First-principles data

With transition-state theory on HSE06-D3(BJ)//r2SCAN+rVV10, we obtain for (cyclopentadienyl)tris(dimethylamido)hafnium adsorbed on a full inhibitor layer of (dimethylamino)trimethylsilane (bound by SiMe3(NMe2) + H* → SiC3H9* + C2H7N; 2.8 per nm²) on amorphous SiO2 with 4.1 OH per 100 Å² of surface (lateral cell area 1.45 nm², under 10 Pa of gas) (remark: not checked against measurements; one patch of a glass that a learned potential made; the slab has a lower form; with estimated vibrations) a log10 of the equilibrium fractional coverage of the molecular (non-dissociated) precursor state at 250 °C, ignoring its reactions of -9.6.
Calculations on bis(cyclopentadienyl)dihydridomolybdenum adsorbed on a full inhibitor layer of bis(dimethylamino)dimethylsilane (bound by SiMe2(NMe2)2 → SiC4H12N* + C2H6N*; 1.3 per nm²) on clean W(110) surface (lateral cell area 1.48 nm², under 10 Pa of gas) with transition-state theory on rev-vdW-DF2//r2SCAN+rVV10 (remark: not checked against measurements; with estimated vibrations) yield a log10 of the equilibrium fractional coverage of the molecular (non-dissociated) precursor state at 250 °C, ignoring its reactions of -8.2.